Compound & Space group & Functional & High-frequency relative permittivity & min. optical phonon freq. (Γ point) [1/cm] & Highest zone-centre phonon wavenumber with the longitudinal-optical (LO) correction [1/cm] & Frequency of the softest polar mode [1/cm] & Birefringence Δn at zero frequency \\
\hline
MgTi$_{2}$O$_{5}$ & Cmc2$_{1}$ & r²SCAN & 4.89 & 122 & 890 & 122 & 3.50 \\